formula & space group & system & functional & workfunction [eV] & measured \\
\hline
Pd7Ag2 & P-31m & (0001) surface & r²SCAN+rVV10 & 5.36 & - \\
WMo3 & Fm-3m & (221) surface & r2SCAN & 4.09 & - \\
GaNi$_{6}$Fe$_{3}$ & P2$_{1}$/m, #11 & (10$\bar{2}$) face & r2SCAN & 4.59 & - \\
Au$_{8}$Rh & I4/mmm, #139 & (301) face & r²SCAN+rVV10 & 5.33 & - \\
Nb$_{2}$ZrC$_{3}$ & Immm, #71 & (103) face & r2SCAN & 3.40 & - \\
Ir$_{5}$Fe & Cmmm, #65 & (130) face & r2SCAN & 4.96 & - \\
CoNdSi$_{2}$ & Cmcm, #63 & (061) face, spin-unpolarized & r2SCAN & 3.79 & - \\
Sc$_{5}$As$_{4}$Te & Immm, #71 & (001) face & LDA & 3.86 & - \\
IrTi$_{11}$B$_{24}$ & R$\bar{3}$m, #166 & (01$\bar{1}$2) face & r2SCAN & 3.91 & - \\
zinc-blende SnGe & - & (210) face & RPBE & 4.22 & - \\
NiCo$_{4}$ & I4/m, #87 & (120) face & r2SCAN & 4.45 & - \\
cubic Laves phase Ni$_{2}$Ca & - & (311) face & r2SCAN & 3.16 & - \\
Rh3Sn2 & P-3m1 & (0001) surface & r2SCAN & 4.68 & - \\
IrHf$_{2}$ & Pnma, #62 & (010) face & r2SCAN & 4.08 & - \\
In2SnTe & R3m & (11-20) surface & r²SCAN+rVV10 & 4.32 & - \\
IrScGe & Pnma, #62 & (101) face & r²SCAN+rVV10 & 3.64 & - \\
AlFe$_{6}$Ge & R$\bar{3}$m, #166 & (11$\bar{2}$0) face & r2SCAN & 4.75 & - \\
Sn$_{2}$Hf$_{5}$ & R$\bar{3}$m, #166 & (01$\bar{1}$8) face & r2SCAN & 3.72 & - \\
bismuth-II & - & (001) face & r²SCAN+rVV10 & 4.04 & Bi (A7, R-3m): work function 4.36 eV (photoelectric) \\
CuPSe & Pnma, #62 & (010) face & PBEsol & 5.11 & - \\
CuHf$_{2}$Si$_{4}$ & Cmcm, #63 & (150) face & PBEsol & 4.60 & - \\
BiAg$_{3}$Te$_{4}$ & C2/m, #12 & (110) face & r²SCAN+rVV10 & 5.12 & - \\
BiSnLa & P4/nmm, #129 & (112) face & r²SCAN+rVV10 & 3.87 & - \\
Tm$_{5}$Te$_{8}$ & C2/m, #12 & (31$\bar{1}$) face & r²SCAN+rVV10 & 5.58 & - \\
Sc7Pd2Te2 & Imm2 & (010) surface & r2SCAN & 3.70 & - \\
AgPd$_{2}$Ca & I4/mmm, #139 & (112) face & PBEsol & 3.58 & - \\
Zn$_{11}$La$_{3}$ & Immm, #71 & (012) face & r²SCAN+rVV10 & 3.62 & - \\
Pt$_{5}$Pr & P6/mmm, #191 & (11$\bar{2}$0) face & r2SCAN & 4.58 & - \\
corundum-type titanium(III) oxide & - & (0001) face & r2SCAN & 3.38 & Ti2O3 (R-3c): work function 3.9 eV (single crystal, (10-12) face, UHV cleaved) \\
Zn$_{2}$TiZr & P4/mmm, #123 & (114) face & r2SCAN & 3.94 & - \\
Nb$_{2}$Hf$_{2}$C$_{3}$ & R$\bar{3}$m, #166 & (0001) face & r2SCAN & 4.67 & - \\
rutile tantalum dioxide & - & (100) face & r2SCAN & 4.42 & - \\